Calculated properties

Formula, Symmetry, System, Theory, Remark, log10 of the vacancy concentration per host atom required to trap 50% of the F at 100 °C, log10 of the vacancy concentration per host atom required to trap 50% of the F at 400 °C, log10 of the vacancy concentration per host atom required to trap 50% of the F at 800 °C
PtAl2, Fm-3m, F trapped at a vacancy of Al, r2SCAN, "not checked against measurements; the lowest interstitial has a host atom off its site, which may take a high barrier to reach; in the undisturbed crystal it would dissolve less, bind to vacancies more strongly and perhaps move faster", -5.3, -3.0, -1.9
WSi2, I4/mmm, fluorine trapped by the tungsten vacancy, r2SCAN, not checked against measurements, -62.3, -34.6, -21.7
CoSi2, Fm-3m, F trapped at a vacancy of Co, PBEsol on rescaled r2SCAN geometries, not checked against measurements, -15.7, -8.7, -5.4